Simulation summary

According to GGA-PBEsol, a neutral V$_{\mathrm{B}}$ center (next to 1 N) in GaB$_2$NAs$_2$ in P3m1, trigonal (54-atom cell, from the pure elements) (remark: doubtful) has an E$_{form}$ of 2.06 eV.
At the GGA-PBEsol level, a neutral V$_{\mathrm{In}}$ center in NbPt$_6$In in P4/mmm, tetragonal (32-atom cell, from the pure elements) shows an E$_{form}$ of 2.25 eV.